Computed values

Np₂Se₅ [P4₂/nmc] by DFT-LDA => mean density of states in a window of roughly ±0.4 eV centred on E_F 1.871 states/eV per atom, spin polarisation near the Fermi level 92.29 %, maximum atom-resolved spin moment 3.225 μ_B
BaSb2B2O7 [R32], Ge substituting for Sb, 1 in 8 by MACE-MPA-0+D3(BJ) (machine-learned potential) => substitution energy -0.1 eV
ZrPtIn₅ [P4/mmm], Al_{In} defect (11-fold site), 1 out of 20 by r2SCAN meta-GGA => substitution energy -0.3 eV
Ca₄MgCo₃S₈ [Fmm2] by DFT (PBEsol) => mean atomic volume 18 Å³ per atom
CaCu₂Si [R-3m], (10-10) face, 4.7 Å thick by DFT-LDA => mean density of states in a window of roughly ±0.2 eV centred on E_F 0.590 states/eV per atom
TiCoAl₂, (11-20)-cut slab, around 8 Å in thickness, indices relative to the ordered structure's axes by DFT (PBEsol) => total magnetic moment per atom 0.3 μ_B/atom
orthorhombic CaTiO₃ by DFT-LDA (remark: doubtful: it includes the strain energy of another functional's geometry) => ΔH_f -3.5 eV per atom [lab value: formation enthalpy = -397.4 kcal/mol, or -3.447 eV/atom]
In4HgSeTe2 [P2/m], neutral In vacancy (next to 1 Hg, 2 Se and 3 Te), 32-atom cell, from the pure elements by vdW-DF-cx (remark: doubtful: it includes the strain energy of another functional's geometry) => formation energy 1.0 eV